TiP (titanium monophosphide) in P6_3/mmc by GGA-PBEsol -> square-wire resistivity ρ (w = 8 nm, T = 300 K) 27.1 μΩ cm, ρ_ph(300 K) × density 117.5 μΩ cm g/cm³
LiN2 in P63/mmc by GGA-PBEsol -> square-wire resistivity ρ (w = 8 nm, T = 300 K) 28.4 μΩ cm
Li2Pt2B in Pbam by GGA-PBEsol -> square-wire resistivity ρ (w = 8 nm, T = 300 K) 39.5 μΩ cm
AcLa4 in R-3m by GGA-PBEsol -> square-wire resistivity ρ (w = 8 nm, T = 300 K) 96.0 μΩ cm